Computed values

With RPBE, we obtain for an intact Hf–O bond near the interface of monoclinic-phase HfO2(001) on amorphous SiO2 (0.3 Å into the monoclinic HfO2 from interface 1, total charge 0, reaction: Hf-O + H2S → Hf-SH + H-O) (remark: one path at one site in one model; not checked against measurements) an initial-state energy on the reaction path, measured from the bare neutral site and isolated H2S of 1.41 eV, an apparent reaction barrier measured from the isolated neutral site and gaseous H2S of 1.96 eV and a final-state energy, EFS, with the bare neutral site and H2S in the gas phase as the energy zero of 1.52 eV.